{"compound": "cobalt interstitial in amorphous Al3O3N", "system": "charge state -1, averaged over the lowest-energy site in each cell", "method": "r2SCAN meta-GGA", "remark": "this method missed its lab check; a learned potential made the glass", "shortest Co–X distance (X = any atom) [Å]": 2.12}
{"compound": "added Co atom in a-SiCN:H (H content 21 at.%)", "system": "charge state +3, averaged over the lowest-energy site in each cell", "method": "r2SCAN meta-GGA", "remark": "this method missed its lab check; the glass is a bond-switching model; the guest binds to a flaw of the glass in some cells", "shortest Co–X distance (X = any atom) [Å]": 1.86}